| compound | case | theory | remark | mean initial-state O 1s binding-energy shift (relative to the same atoms without the defect) [eV] |
|---|---|---|---|---|
| low-density amorphous structure of InGaZnO4 at 5.53 grams per cubic centimetre | 12 non-hydroxyl O atoms (those within 4 Å of the defect) at interstitial H (charge -1; as a hydroxyl; nearest metals Ga at 2.3 Å, Zn at 2.6 Å, In at 2.8 Å, In at 2.8 Å and Zn at 2.9 Å) | r²SCAN | not checked against measurements; a learned potential made the glass; it may ionize in a larger cell; metals trap two of the electrons, and in HSE06 such forms are almost never as stable as charge +1; includes a lasting rearrangement of the glass; without the cell's charged background, about 0.2 eV higher per unit of positive charge | -0.06 |